Formula  Space group  System  Theory  Remark  Result
Sc2Pt2Ga3Al  #8  neutral Sc on the Pt site (ScPt) (next to 1 Al, 5 Ga and 3 Sc), 32-atom simulation cell  r²SCAN  -  DOS within ~0.4 eV of EF 0.410 states/eV per atom
Ta4CoSi(101)  #124  7.7 Å thick film  SevenNet-l3i5 (machine-learned potential)  -  surface energy 2.16 J/m2
Nb2V2W3  #8  -  mBEEF  doubtful: it includes the strain energy of another functional's geometry  enthalpy of mixing ΔH_mix from the R-3m end members V4W3 and Nb4W3 39.37 meV atom⁻¹
Y2Sc6O  #225  O-site F (FO), site fraction 1/4  r²SCAN  -  lattice constant a 9.481 Å; mean dopant-site bond length (CN = 6) 2.375 Å; volume change per atom 0.097 %
NaLiSeO4(100)  #82  10.5 Å thick film  SevenNet-0 (machine-learned potential)  -  surface energy 0.33 J/m2
MnP-type PdGe(110)  -  7.6 Å thick film  r2SCAN+SOC  doubtful  DOS within ~0.2 eV of EF 0.413 states/eV per atom
InGaSSe  P2/m  (100) surface, 18.9 Å film  LDA  doubtful: it includes the strain energy of another functional's geometry  surface energy 0.56 J/m2
Ti2MoAu  Fm-3m  -  r²SCAN  -  DOS within ~0.2 eV of EF 0.925 states/eV per atom; average Fermi velocity 3.196 10⁵ m/s
TiTaAlC  #187  C-site S (SC), site fraction 1/8  HSE06  -  energy of substitution 1.53 eV
L10 VPt(110)  -  5.7 Å thick film  GGA-PBEsol  -  calculated Eg 0.00 eV
Zr2TaSi2(100)  #127  13.7 Å thick film  vdW-DF-C09  -  WF 3.45 eV
V5Ge  #65  -  optB88-vdW  doubtful: it includes the strain energy of another functional's geometry  formation energy per atom -0.13 eV atom⁻¹
monoclinic BaBiO3  #12  O-site C (CO) (3-fold site), 8.33% C substitution  r²SCAN  -  DOS within ~0.4 eV of EF 0.151 states/eV per atom
NiAuSnSb  P3m1  (11-20) surface, 10.3 Å film  r²SCAN  -  DOS within ~0.2 eV of EF 0.499 states/eV per atom
Mn3Sn  #194  Sn-site Lu (LuSn), site fraction 1/6  LDA  -  DOS within ~0.4 eV of EF 1.376 states/eV per atom; spin polarization near the Fermi level 36.41 %; total spin magnetic moment of the cell 28.6 μ_B; largest local spin magnetic moment μ_spin 1.700 μ_B
GdSeO3Cl(010)  #62  10.5 Å thick film  BEEF-vdW  -  largest local spin magnetic moment μ_spin 6.757 μ_B
Pd3Ni4(11-20)  #160  3.9 Å thick film  GGA-PBEsol  -  WF 4.74 eV
UReB3  #194  -  HSE06  -  DOS within ~0.4 eV of EF 0.349 states/eV per atom
Mg2Si  Pnma  (001) surface, 16.0 Å film  HISS  -  DOS within ~0.2 eV of EF 0.086 states/eV per atom
NdNi2P2  I4/mmm  (100) surface, 3.9 Å film  GGA-PBEsol  -  WF 3.65 eV
Sc2RuIr  -  (110) surface slab, t ≈ 9 Å, outermost Ir atoms replaced with Ag  BEEF-vdW  -  WF 4.28 eV
monoclinic Na3ScF6  -  Sc-site Cd (CdSc), site fraction 1/4  r2SCAN+D3(BJ)-ATM  -  calculated widest gap in the density of states around EF 6.541 eV; calculated energy gap between occupied and unoccupied states 0.000 eV
SnGe2SiTe5S3  #1  -  GGA-PBEsol  -  mean bond length at the S site for 2-fold coordination 2.268 Å
Rb2K2OBr2  #139  neutral interstitial K (K_i), 35-atom supercell, elemental reference states  GGA-PBEsol  doubtful  formation enthalpy 1.36 eV
Na2CN2  #12  -  r2SCAN+D3(BJ)  -  volume per atom 12.5 Å3/atom
scheelite-type LuVO4(101)  -  4.5 Å thick film  HSE06  -  ionization potential (IP) 8.07 eV
WRh3Al2(101)  #123  11.0 Å thick film  PET-OMat-S (machine-learned potential)  -  surface energy 2.31 J/m2
Na2CaPbCl6  #146  Cl-site Se (SeCl) (site 2 of 2), site fraction 1/18  SOGGA11  -  total spin magnetic moment of the cell 1 μ_B; largest local spin magnetic moment μ_spin 0.480 μ_B
HfNb5B4  #83  -  LDA  doubtful: it includes the strain energy of another functional's geometry  enthalpy of mixing ΔH_mix from the P4/mbm end members Nb3B2 and Hf3B2 10.12 meV atom⁻¹
ZrTi4  #87  -  optB88-vdW  -  DOS within ~0.2 eV of EF 1.530 states/eV per atom
ZnGa2Se2S2  #6  -  rev-vdW-DF2  -  volume per atom 21.9 Å3/atom
Zr2TiZn3(101)  #123  12.2 Å thick film  r2SCAN+SOC  -  WF 3.95 eV